Compound  System  Theory  Remark  ΔG°(25 °C) [kJ mol⁻¹]
aqueous conversion of [Ba(HO2)(OH)(H2O)6] (distorted square antiprismatic, singlet, ligand bound by 1 OH, protonated at coordinated O) to [Ba(HO2)(OH)(H2O)4] (capped trigonal prismatic, singlet, ligand bound by 1 O and 1 OH, protonated at coordinated O)  balanced by liquid water; ligand, in any protonation state: peroxide  ωB97M-V/SMD//B3LYP-D4 with no outer waters  not checked against measurements  -3.7
the aqueous conversion of [Cu(C5H7O2)2]⁻ (distorted trigonal planar, singlet, ligand bound by 1 C and 2 carbonyl O) to [Cu(C5H7O2)2(H2O)]⁻ (seesaw, singlet, ligand bound by 3 carbonyl O)  balanced by liquid water; ligand, in any protonation state: acetylacetonate  LC-ωPBE-D3(BJ)/SMD//B3LYP-D4 with no outer waters  not checked against measurements  42.8
aqueous conversion of [Cu(C3H4N2)2(OH)(H2O)2]⁺ (square pyramidal, doublet, ligand bound by 2 ring N, protonated at ring N ×2) to [Cu(C3H3N2)(C3H4N2)(H2O)3]⁺ (square pyramidal, doublet, ligand bound by 2 ring N, protonated at ring N)  balanced by liquid water; ligand, in any protonation state: pyrazole  LC-ωPBE-D3(BJ)/SMD//B3LYP-D4 with no outer waters  not checked against measurements  10.5
aqueous conversion of [Ce(C2H3O3)(H2O)7]²⁺ (dodecahedral, doublet, ligand bound by 1 carboxyl O, protonated at alcohol O) to [Ce(C2H3O3)(H2O)8]²⁺ (capped square antiprismatic, doublet, ligand bound by 1 carboxyl O, protonated at alcohol O)  balanced by liquid water; ligand, in any protonation state: glycolate  PBE0-D3(BJ)/SMD//B3LYP-D4 with no outer waters  not checked against measurements  18.8
the aqueous conversion of [Sr(C2HO4)(H2O)6]⁺ (square antiprismatic, singlet, ligand bound by 2 carboxyl O, protonated at carboxyl O) to [Sr(C2HO4)(H2O)7]⁺ (dodecahedral, singlet, ligand bound by 1 carboxyl O, protonated at carboxyl O)  balanced by liquid water; ligand, in any protonation state: oxalate  ωB97M-V/SMD//B3LYP-D4 with 12 explicit outer waters and a learned potential's vibrations  not checked against measurements; unsure by about 10 kJ/mol  9.0
aqueous conversion of [Ce(C7H4O3)(H2O)6]⁺ (square antiprismatic, doublet, ligand bound by 1 carboxyl O and 1 phenolic O) to [Ce(C7H4O3)(H2O)7]⁺ (capped square antiprismatic, doublet, ligand bound by 1 carboxyl O and 1 phenolic O)  balanced by liquid water; ligand, in any protonation state: salicylate  r2SCAN-D4/SMD//B3LYP-D4 with no outer waters  not checked against measurements; Ce's f orbital was held fixed, which can move it by several kJ/mol  4.8
the aqueous conversion of [Ce(C2H4O7P2)(H2O)4]⁻ (capped trigonal prismatic, doublet, ligand bound by 3 phosphoryl O, protonated at alcohol O) to [Ce(C2H5O7P2)(OH)(H2O)3]⁻ (octahedral, doublet, ligand bound by 2 phosphoryl O, protonated at alcohol O and phosphoryl O)  balanced by liquid water; ligand, in any protonation state: 1-hydroxyethane-1,1-diphosphonate  ωB97M-V/SMD//B3LYP-D4 with 12 explicit outer waters and a learned potential's vibrations  not checked against measurements; unsure by about 10 kJ/mol  53.0
aqueous conversion of [Zr(C6H5O3)(OH)3(H2O)] (distorted octahedral, singlet, ligand bound by 1 carbonyl O and 1 phenolic O) to [Zr(C6H5O3)(OH)3] (trigonal bipyramidal, singlet, ligand bound by 1 carbonyl O and 1 phenolic O)  balanced by liquid water; ligand, in any protonation state: maltolate  ωB97M-V/SMD//B3LYP-D4 with no outer waters  not checked against measurements  14.0
aqueous conversion of [Sn(C6H4O2)2(H2O)2] (octahedral, singlet, ligand bound by 4 phenolic O) to [Sn(C6H4O2)(C6H5O2)(OH)(H2O)2] (octahedral, singlet, ligand bound by 3 phenolic O, protonated at phenolic O)  balanced by liquid water; ligand, in any protonation state: catecholate  ωB97M-V/SMD//B3LYP-D4 with 12 explicit outer waters and a learned potential's vibrations  not checked against measurements; unsure by about 10 kJ/mol  21.0
aqueous conversion of [CeCl2(OH)(H2O)4]⁺ (pentagonal bipyramidal, singlet) to [CeCl2(OH)(H2O)3]⁺ (octahedral, singlet)  water gained or lost referenced to the liquid  r2SCAN-D4/SMD//B3LYP-D4 with no outer waters  not checked against measurements  19.6
aqueous conversion of [Fe(C7H4O3)(H2O)4]⁺ (octahedral, sextet, ligand bound by 1 carboxyl O and 1 phenolic O) to [Fe(C7H5O3)(OH)(H2O)3]⁺ (octahedral, sextet, ligand bound by 1 carboxyl O and 1 phenolic O, protonated at carboxyl O)  balanced by liquid water; ligand, in any protonation state: salicylate  ωB97M-V/SMD//B3LYP-D4 with no outer waters  not checked against measurements  17.9
aqueous conversion of [Hg(C3H2O4)(OH)(H2O)]⁻ (T-shaped, singlet, ligand bound by 1 carboxyl O) to [Hg(C3H3O4)(OH)2]⁻ (T-shaped, singlet, ligand bound by 1 carboxyl O, protonated at carboxyl O)  balanced by liquid water; ligand, in any protonation state: malonate  r2SCAN-D4/SMD//B3LYP-D4 with no outer waters  not checked against measurements  6.1
aqueous conversion of [Hg(SO4)2(H2O)4]²⁻ (octahedral, singlet, ligand bound by 2 sulfuryl O) to [Hg(SO4)2(H2O)3]²⁻ (square pyramidal, singlet, ligand bound by 2 sulfuryl O)  balanced by liquid water; ligand, in any protonation state: sulfate  ωB97M-V/SMD//B3LYP-D4 with no outer waters  not checked against measurements  -6.8